Simulation summary

Task: estimate the r²SCAN result for Cr2FeNi [Cmm2].
Answer: average Bader volume of Cr 12.1 Å3, average Bader volume of Fe 11.9 Å3 and average Bader volume of Ni 12.2 Å3